When interstitial H near the interface of SiO2 on Si0.75Ge0.25(001) strained to Si (0.6 Å into the amorphous SiO2 from interface 1, bonded to 1 Si at charge +1, bonded to 1 Si at charge -1) is calculated with HISS (remark: one site in one model; shallow levels aren't counted; includes a wider rearrangement of the stack; its rebonding leaves an atom further out short of a bond), the equilibrium charge state with EF = E_VBM of Si₀.₇₅Ge₀.₂₅ is 1 e and the lowest-energy charge state with the Fermi level at the Si₀.₇₅Ge₀.₂₅ CBM is 0.00 e.
When Zn on Si's site near the interface of pseudomorphic Si0.75Ge0.25 on Si(001) (2.0 Å into the Si₀.₇₅Ge₀.₂₅ from interface 1, site bonded to 4 Si) is calculated with HSE06 (remark: one site in one model; shallow levels aren't counted), the equilibrium charge state with EF = E_VBM of Si₀.₇₅Ge₀.₂₅ is 0.00 e and the lowest-energy charge state with the Fermi level at the Si₀.₇₅Ge₀.₂₅ CBM is -2 e.